Calculated properties

crystal, symmetry, case, method, remark, result, measured
tetragonal NbHfPb2Se6, P4/mmm, -, r²SCAN, -, energy of formation -0.66 eV per atom, -
monoclinic La2SiO5, C2/c, (001) in-plane biaxial strain of -1.5%, r²SCAN, -, volume 15.9 Å³ per atom, -
Zn4Cu3, I4/mmm, -, MS-B86bl, -, density of states within about 0.2 eV of the Fermi level 0.230 states/eV per atom, -
trigonal GaScN2, P3m1, at 1.5 GPa, DFT-LDA, -, hole mass (harmonic mean over directions) 2.336 m_e, -
rhombohedral ScHI2, R3m, -, mBJ, -, hole mass (harmonic mean over directions) 0.996 m_e, -
monoclinic B5N3As2, Cm, -, DFT-LDA, doubtful: it includes the strain energy of another functional's geometry, energy of formation -0.55 eV per atom, -
In2Te3, I41md, -, vdW-DF2, -, hole mass (harmonic mean over directions) 0.338 m_e, In2Te3 (F-43m): hole mass = 1.23 m_e (300 K)
tetragonal Pt5Cr, P4/mmm, (001) in-plane biaxial strain of +1%, PET-OMat-S (machine-learned potential), -, volume 15.1 Å³ per atom, -
hexagonal In9Ir2Sr, P6/mmm, -, vdW-DF-cx, doubtful: it includes the strain energy of another functional's geometry, energy of formation -0.19 eV per atom, -
In3Al2P3As2, R3m, at 2 GPa, r²SCAN, -, lattice constant a 4.069 Å; lattice constant c 50.03 Å; density 4.452 g/cm³; mean distance to the nearest neighbour 2.462 Å; shortest distance from P to its first shell of neighbours 2.339 Å; longest distance from P to its first shell of neighbours 2.547 Å, -
cubic NiKCl3, Pm-3m, -, HSE, not the ground state; doubtful; without LO-TO splitting, top optical phonon 254 cm⁻¹, -
B2 FeCo, -, -, PBEsol+SOC, -, net moment 2.25 μB per atom, saturation moment per atom = 2.4 μB (nearly complete atomic order)
cubic Ta2Ca2O7, Fd-3m, "uniaxially strained by +1.6% along [111], zero transverse strain", HSE, -, mean distance to the nearest neighbour 2.057 Å; shortest distance from Ta to its first shell of neighbours 1.971 Å; longest distance from Ta to its first shell of neighbours 1.991 Å, -
monoclinic Pb3Te2Br2, C2/m, -, MACE-MPA-0 (machine-learned potential), -, bulk modulus 15 GPa, -
trigonal MoWNbS6, P3m1, "uniaxially strained by +3% along [11-20], zero transverse strain", rev-vdW-DF2, -, density of states within about 0.2 eV of the Fermi level 0.311 states/eV per atom, -
ScNb4Fe5, P4/mmm, "+2.4% uniaxial strain along [100], other dimensions held", vdW-DF2, -, density of states within about 0.2 eV of the Fermi level 0.873 states/eV per atom; spin polarisation near the Fermi level 61.16 %; largest spin moment on one atom 1.113 μB, -